1. protolytic cleavage of a ligand from WBr5 by (CH3)3CNH2 yielding W((CH3)3CNH)Br4 and HBr in the gas phase: PW6B95-D3(BJ)//ωB97X-D3(BJ) (remark: the same calculation in ωB97M-V missed its lab check on transition metals' reaction enthalpies; strong spin-orbit coupling is left out) reaction enthalpy at 298 K -12.4 kJ/mol
2. homogeneous gas-phase protolytic reaction between SiH3N(CH3)2 and H2O2 producing SiH3OOH and HN(CH3)2: PW6B95-D3(BJ)//ωB97X-D3(BJ) reaction enthalpy at 298 K -31.2 kJ/mol
3. the gas-phase protolysis Ti(OH)Br3 + H2O → Ti(OH)2Br2 + HBr: r²SCAN-D4//ωB97X-D3(BJ) (remark: the same calculation in ωB97M-V missed its lab check on transition metals' reaction enthalpies) reaction enthalpy at 298 K 13.9 kJ/mol
4. oxidative addition reaction Ru(dmbd)(CO)2 + SiH2Cl2 → Ru(SiH2Cl)(dmbd)Cl(CO)2 in the gas phase, dmbd: 2,3-dimethylbutadiene: PBE0-D3(BJ)//ωB97X-D3(BJ) (remark: the same calculation in ωB97M-V missed its lab check on transition metals' reaction enthalpies) reaction enthalpy at 298 K -65.5 kJ/mol